Computed values

compound, space group, case, method, remark, directional harmonic mean hole mass ⟨1/mh*⟩⁻¹ [mₑ]
Rb3Na2Br5, I4/mmm, at 6 GPa, DFT (PBE), -, 1.523
Ag2PdBr4, P4/mmm, -, AM05, doubtful: the gap is so narrow that the bands may be inverted, 0.842